{"formula": "HfS2", "sg": "P-3m1", "case": "1T phase, [2-1-10] uniaxial tensile loading, remaining stresses relaxed to zero", "xc": "r2SCAN+rVV10", "remark": "past the first instability in r2SCAN+rVV10", "true tensile stress (at 15% tensile strain) [GPa]": 15.3, "true tensile stress (at 17.5% tensile strain) [GPa]": 16.9, "true tensile stress (at 20% tensile strain) [GPa]": 18.4, "true tensile stress (at 22.5% tensile strain) [GPa]": 19.6, "true tensile stress (at 23.8% tensile strain) [GPa]": 20.1, "true tensile stress (at 25% tensile strain) [GPa]": 20.4}
{"formula": "Ru", "sg": "P6_3/mmc", "case": "ordered alloy with palladium at a site fraction x = 1/16 on the ruthenium sublattice, Ru15Pd (P-6m2), uncharged cell, stretched in the [0001] direction with all other strains free to relax", "xc": "RPBE", "true tensile stress (at 12.5% tensile strain) [GPa]": 32.0, "true tensile stress (at 15% tensile strain) [GPa]": 31.7, "true tensile stress (at 17.5% tensile strain) [GPa]": 31.0}